According to DFT-r2SCAN, tetragonal Ni2HfSi2 (I4/mmm) (at 5 GPa) has a volume strain ε_V of -2.475 %.

At the r2SCAN+D3(BJ) level, C6N6O3 (P63/m) (at 2 GPa) shows a volume strain ε_V of -10.36 %.

According to DFT-r2SCAN, rhombohedral ordered Si0.5Ge0.5 (R3) (at 5 GPa) has a volume strain ε_V of -5.435 %.

At the DFT-r2SCAN level, HfNbO4 (I-4m2) (at 12 GPa) shows a volume strain ε_V of -6.814 %.

At the DFT-r2SCAN level, rhombohedral AlN (R3m) (at 7.5 GPa) shows a volume strain ε_V of -3.255 %.

According to DFT-r2SCAN, trigonal Ca2SrO3 (P-3m1) (at 2 GPa) has a volume strain ε_V of -1.766 %.

According to DFT-r2SCAN, α-B (R-3m) (at 2.5 GPa) has a volume strain ε_V of -1.138 %.

According to DFT-r2SCAN, tetragonal ordered Sr0.5Ca0.5O (P4/mmm) (at 8 GPa) has a volume strain ε_V of -6.447 %.

According to DFT-r2SCAN, rhombohedral ordered Mg0.6Zn0.4S0.6Se0.4 (R3m) (at 3 GPa) has a volume strain ε_V of -4.344 %.

At the DFT-r2SCAN level, tetragonal ordered Hf0.5Zr0.5TiAs (I4mm) (at 10 GPa) shows a volume strain ε_V of -5.818 %.

At the DFT-r2SCAN level, tetragonal AuNbTi (P4/nmm) (at 8 GPa) shows a volume strain ε_V of -4.461 %.

At the r2SCAN+D3(BJ) level, trigonal ordered ZrS0.5Se0.5Te (P3m1) (at 1 GPa) shows a volume strain ε_V of -3.173 %.

According to DFT-r2SCAN, rhombohedral BiCu2CsCl6 (R-3) (at 0.5 GPa) has a volume strain ε_V of -2.858 %.

According to DFT-r2SCAN, rhombohedral ZrBi2CaO6 (R3) (at 3 GPa) has a volume strain ε_V of -3.746 %.

According to DFT-r2SCAN, tetragonal GaRh2CaSi (I4mm) (at 15 GPa) has a volume strain ε_V of -9.639 %.

At the DFT-r2SCAN level, wurtzite BeS (at 4 GPa) shows a volume strain ε_V of -3.774 %.

According to DFT-HSE06, rhombohedral InCu2TlCl6 (R-3) (at 4 GPa) has a volume strain ε_V of -15.62 %.

At the r2SCAN+D3(BJ) level, HfSSe (P3m1) (at 1.5 GPa) shows a volume strain ε_V of -4.130 %.

At the DFT-r2SCAN level, t-ZrO2 (at 20 GPa) shows a volume strain ε_V of -8.258 %.

At the DFT-r2SCAN level, AgPN2 (I-42d) (at 12 GPa) shows a volume strain ε_V of -5.230 %.

At the r2SCAN+D3(BJ) level, rhombohedral As4Se3 (R-3m) (at 3 GPa) shows a volume strain ε_V of -6.894 %.

According to DFT-r2SCAN, rhombohedral ordered Ga0.25Al0.75N (R3m) (at 8 GPa) has a volume strain ε_V of -3.512 %.

According to DFT-r2SCAN, trigonal ordered Sc0.25Ga0.25Al0.5N (P3m1) (at 6 GPa) has a volume strain ε_V of -3.002 %.

According to DFT-PBEsol, rhombohedral In2ScYN4 (R-3m) (at 5 GPa) has a volume strain ε_V of -2.538 %.

At the DFT-r2SCAN level, In6N3PAs2 (P31m) (at 2 GPa) shows a volume strain ε_V of -2.275 %.

According to r2SCAN+rVV10, 2H-MoTe2 (P63/mmc) (at 1 GPa) has a volume strain ε_V of -2.586 %.

According to DFT-r2SCAN, trigonal Cd2OS (P3m1) (at 1 GPa) has a volume strain ε_V of -1.276 %.

At the DFT-r2SCAN level, rhombohedral LaGaO3 (R-3c) (at 15 GPa) shows a volume strain ε_V of -6.619 %.

According to DFT-r2SCAN, tetragonal ordered Sc0.5Al0.5N (P-4m2) (at 4 GPa) has a volume strain ε_V of -2.181 %.

According to DFT-HSE06, tetragonal Si4C3Ge (I-42m) (at 2.5 GPa) has a volume strain ε_V of -1.389 %.

According to r2SCAN+D3(BJ), trigonal TiSn4S4Se6 (P3m1) (at 4 GPa) has a volume strain ε_V of -9.091 %.

According to DFT-r2SCAN, KAgF6 (R-3m) (at 4.5 GPa) (remark: doubtful: two programs disagree under PBEsol) has a volume strain ε_V of -12.11 %.